r2SCAN gives Cu2ZrS3 [C2/m, monoclinic] a me* of 0.82 mₑ.
r2SCAN gives KAl2NbO6 [C2/m] a me* of 1.90 mₑ.
rVV10 predicts that InSbGeS4 [R3m] has a me* of 0.36 mₑ.
PBEsol predicts that K2CdThS4 [P2/m, monoclinic] has a me* of 0.63 mₑ.